First-principles data

a-Ga-Zn-O (cation ratio Ga:Zn = 1:2), Zn atom (neighbours O at 1.93, 1.93 and 1.99 Å; H at 1.70 Å; nearest metal Ga at 2.95 Å; 1.7 Å from the defect) at interstitial H (charge -1; as H on metal; nearest metals Zn at 1.7 Å, Ga at 1.7 Å, Ga at 2.7 Å, Zn at 2.8 Å and Zn at 3.1 Å)
functional: LAK ΔSCF on r2SCAN geometries
remark: not checked against measurements; a learned potential made the glass; usually not the lowest form at this charge; without the cell's charged background, about 0.2 eV higher per unit of positive charge
Zn 2p core-level shift (CLS) from the mean Zn binding energy in the pristine film: 0.11 eV

a-Ga-Zn-O (cation ratio Ga:Zn = 1:5), Zn atom (neighbours O at 1.92, 2.05 and 2.12 Å; H at 1.63 Å; nearest metal Zn at 2.95 Å; 1.63 Å from the defect) at an O vacancy holding one H (charge +1; as H on metal; the missing O was bonded to 4 Zn; nearest metals Zn at 1.8 Å, Zn at 1.9 Å, Zn at 2.6 Å, Zn at 2.7 Å and Zn at 3.1 Å)
functional: LAK ΔSCF on r2SCAN geometries
remark: not checked against measurements; a learned potential made the glass; without the cell's charged background, about 0.2 eV higher per unit of positive charge
Zn 2p core-level shift (CLS) from the mean Zn binding energy in the pristine film: 0.79 eV

amorphous Ga-Zn oxide (Ga:Zn = 2:1), Zn atom (neighbours O at 1.91, 1.93, 1.99 and 2.05 Å; nearest metal Zn at 2.97 Å; 2.57 Å from the defect) at interstitial H (charge +1; as a hydroxyl; nearest metals Ga at 2.4 Å, Ga at 2.6 Å, Zn at 2.6 Å, Ga at 2.6 Å and Zn at 3.2 Å)
functional: HSE06 ΔSCF on r2SCAN geometries
remark: not checked against measurements; a learned potential made the glass; without the cell's charged background, about 0.2 eV higher per unit of positive charge
Zn 2p core-level shift (CLS) from the mean Zn binding energy in the pristine film: -0.19 eV

amorphous In-Zn oxide (In:Zn = 2:1), metal with a share of the trapped electrons at interstitial H (charge -1; with two electrons trapped on metals)
functional: r2SCAN ΔSCF
remark: not checked against measurements; a learned potential made the glass; without the cell's charged background, about 0.2 eV higher per unit of positive charge; most sites may ionize in a larger cell; some sites aren't minima in HSE06; some sites include a lasting rearrangement of the glass; most sites are probably less stable than at charge +1
Zn 2p binding energy minus its mean value in the defect-free film (averaged over 6 Zn sites): -0.07 eV
Zn 2p XPS binding-energy shift from the element's average in the defect-free film (lowest of 6 sites occupied by Zn): -0.43 eV
Zn 2p binding energy minus its mean over Zn atoms in the defect-free film, highest of 6 sites where the atom in question is Zn: 0.31 eV